Simulation summary

vdW-DF2 predicts that Cu2HgSiSe4 (space group I-42m) has a bulk modulus B of 45 GPa.
r²SCAN gives AgAuNiSb (space group #156) a formation energy from the elements of 0.24 eV/atom.
GGA-PBEsol gives CoNi5S8 (space group #216) (+2.4% [110] uniaxial strain, lateral dimensions fixed) a density of states N(E) averaged over approximately E_F ± 0.4 eV of 0.594 states/eV per atom, a strain energy E_s of 4.934 meV atom⁻¹ and a σ (uniaxial, tension positive) of 4.736 GPa.
LDA predicts that Ag6Si (space group R-3m) has a density of states N(E) averaged over approximately E_F ± 0.2 eV of 0.263 states/eV per atom.
GGA-PBEsol predicts that Al2BaO6Ti (space group #146) (ordering with R3 symmetry, 67% of pairs unlike) has a mean atomic volume of 13.4 Å^3/atom.
HSE predicts that AgScSe4Ti (space group #74) has a calculated direct band gap of 0.356 eV and a direction-averaged hole mass m_h (harmonic mean) of 0.249 m_0.
HSE12s gives CuO3Y (space group #167) (+1.6% (0001) biaxial strain) a mean atomic volume of 10.6 Å^3/atom.
r²SCAN+rVV10 predicts that Hf6SiSn (space group #200) (remark: doubtful: it includes the strain energy of another functional's geometry) has a formation energy from the elements of -0.23 eV/atom.